r2SCAN ΔSCF on r2SCAN+rVV10 geometries predicts that a surface Mo atom (bonded to 2 O and 10 Mo, and to I of the adsorbate; 1.0 Å below the adsorbate-free surface's top heavy atom; one of 2 alike) beside reacted SiH2I2 (split into SiH2 (on O) and 2 × I (on Mo)) on O-covered Mo(110) (0.50 ML, threefold sites, 2×1) (adsorbate coverage of 0.89 per nm²) (remark: its lab check passed, but had no case like this; other products may be lower) has a Mo 3d5/2 core-level binding energy relative to EF (calibrated against one experimental peak) of 228.24 eV, a Mo 3d5/2 BE shift from the substrate signal of 0.35 eV, an initial-state part of BE(Mo 3d5/2) − BE(substrate Mo 3d5/2) of 0.51 eV and a Mo 3d5/2 core-level shift from the substrate line (final-state part only) of -0.16 eV.